First-principles data

Calculations on Ag$_2$ZnSiTe$_4$ (I$\bar{4}$) with DFT-r2SCAN yield an elastic stiffness c13 of 40.72 GPa, an elastic stiffness c33 of 58.92 GPa, an elastic stiffness c44 of 24.78 GPa, a Poisson's ratio (Voigt–Reuss–Hill average) of 0.333, a polycrystalline longitudinal sound velocity of 3.531 km s⁻¹ and a v$_t$ (polycrystal) of 1.768 km s⁻¹.
With DFT-r2SCAN, we obtain for SnCdS$_2$ (P$\bar{3}$m1) an elastic stiffness c13 of 45.82 GPa, an elastic stiffness c33 of 141.0 GPa, an elastic stiffness c44 of 25.30 GPa, a Poisson's ratio (Voigt–Reuss–Hill average) of 0.328, a polycrystalline longitudinal sound velocity of 4.403 km s⁻¹ and a v$_t$ (polycrystal) of 2.228 km s⁻¹.
With r²SCAN+D3(BJ), we obtain for Ca$_2$NiO$_3$Br (P4/nmm) an elastic stiffness c13 of 28.50 GPa, an elastic stiffness c33 of 50.86 GPa, an elastic stiffness c44 of 26.75 GPa, a largest atomic spin magnetic moment of 0.865 Bohr magnetons and a Poisson's ratio (Voigt–Reuss–Hill average) of 0.229.
With DFT-HSE06, we obtain for AuScO$_2$ (R$\bar{3}$m) (in the AgScO$_2$ lattice) an elastic stiffness c13 of 96.12 GPa, an elastic stiffness c33 of 366.1 GPa, an elastic stiffness c44 of 26.27 GPa, a Poisson's ratio (Voigt–Reuss–Hill average) of 0.337, a polycrystalline longitudinal sound velocity of 5.096 km s⁻¹ and a v$_t$ (polycrystal) of 2.527 km s⁻¹.
Calculations on AgAuNiIn (P3m1) with DFT-HSE06 yield an elastic stiffness c13 of 92.08 GPa, an elastic stiffness c33 of 167.5 GPa, an elastic stiffness c44 of 38.64 GPa, a Poisson's ratio (Voigt–Reuss–Hill average) of 0.384, a polycrystalline longitudinal sound velocity of 3.431 km s⁻¹ and a v$_t$ (polycrystal) of 1.489 km s⁻¹.
Calculations on CdCrRh$_2$ (P4/mmm) with DFT-PBEsol yield an elastic stiffness c13 of 151.9 GPa, an elastic stiffness c33 of 292.8 GPa, an elastic stiffness c44 of 104.2 GPa, a Poisson's ratio (Voigt–Reuss–Hill average) of 0.299, a polycrystalline longitudinal sound velocity of 5.535 km s⁻¹ and a v$_t$ (polycrystal) of 2.962 km s⁻¹.
Calculations on NbMoC$_2$ (P$\bar{6}$m2) with DFT-PBEsol yield an elastic stiffness c13 of 161.5 GPa, an elastic stiffness c33 of 803.7 GPa, an elastic stiffness c44 of 150.6 GPa, a Poisson's ratio (Voigt–Reuss–Hill average) of 0.278, a polycrystalline longitudinal sound velocity of 8.190 km s⁻¹ and a v$_t$ (polycrystal) of 4.544 km s⁻¹.
With rVV10, we obtain for UO3 (P6/mmm) an elastic stiffness c13 of 34.57 GPa, an elastic stiffness c33 of 505.3 GPa, an elastic stiffness c44 of 32.44 GPa, a median photon energy hν for optical transitions of 2.882 eV and a Poisson's ratio (Voigt–Reuss–Hill average) of 0.421.
With DFT-PBEsol, we obtain for Cd$_3$S$_2$Se (R3m) an elastic stiffness c13 of 41.86 GPa, an elastic stiffness c33 of 91.08 GPa, an elastic stiffness c44 of 14.15 GPa, a Poisson's ratio (Voigt–Reuss–Hill average) of 0.369, a polycrystalline longitudinal sound velocity of 3.935 km s⁻¹ and a v$_t$ (polycrystal) of 1.791 km s⁻¹.
Calculations on NbRhNi$_2$ (P4/mmm) with DFT-r2SCAN yield an elastic stiffness c13 of 174.7 GPa, an elastic stiffness c33 of 348.4 GPa, an elastic stiffness c44 of 142.9 GPa, a Poisson's ratio (Voigt–Reuss–Hill average) of 0.292, a polycrystalline longitudinal sound velocity of 6.286 km s⁻¹ and a v$_t$ (polycrystal) of 3.408 km s⁻¹.
Calculations on ordered In$_{0.5}$Ga$_{0.5}$S (P3m1) with rev-vdW-DF2 yield an elastic stiffness c13 of 11.68 GPa, an elastic stiffness c33 of 35.63 GPa, an elastic stiffness c44 of 10.75 GPa and a Poisson's ratio (Voigt–Reuss–Hill average) of 0.248.
Calculations on CrIr (P4/mmm) with DFT-r2SCAN (remark: doubtful: a missing or small moment may come from starting with too little spin, or none) yield an elastic stiffness c13 of 234.2 GPa, an elastic stiffness c33 of 519.4 GPa and an elastic stiffness c44 of 233.4 GPa.
With DFT-PBEsol, we obtain for CsCdP3O6 (R3) an elastic stiffness c13 of 21.66 GPa, an elastic stiffness c33 of 135.9 GPa, an elastic stiffness c44 of 21.44 GPa, a Poisson's ratio (Voigt–Reuss–Hill average) of 0.286, a polycrystalline longitudinal sound velocity of 4.192 km s⁻¹ and a v$_t$ (polycrystal) of 2.295 km s⁻¹.
Calculations on Fe$_4$Ir$_2$GaSn (P$\bar{4}$m2) with DFT-r2SCAN yield an elastic stiffness c13 of 181.2 GPa, an elastic stiffness c33 of 207.2 GPa, an elastic stiffness c44 of 111.3 GPa, a largest atomic spin magnetic moment of 3.094 Bohr magnetons, a Poisson's ratio (Voigt–Reuss–Hill average) of 0.380 and a polycrystalline longitudinal sound velocity of 4.576 km s⁻¹.
Calculations on TaFeAs (P-62m) with DFT-HSE06 (remark: doubtful: it relaxed to a cell whose proportions differ from the given one's by over 8%) yield an elastic stiffness c13 of 109.7 GPa, an elastic stiffness c33 of 251.7 GPa, an elastic stiffness c44 of 54.75 GPa, a largest atomic spin magnetic moment of 2.692 Bohr magnetons, a Poisson's ratio (Voigt–Reuss–Hill average) of 0.346 and a polycrystalline longitudinal sound velocity of 4.369 km s⁻¹.
With DFT-r2SCAN, we obtain for LiGaS$_2$ (I$\bar{4}$2d) an elastic stiffness c13 of 42.73 GPa, an elastic stiffness c33 of 68.03 GPa, an elastic stiffness c44 of 36.87 GPa, a Poisson's ratio (Voigt–Reuss–Hill average) of 0.290, a polycrystalline longitudinal sound velocity of 5.253 km s⁻¹ and a v$_t$ (polycrystal) of 2.854 km s⁻¹.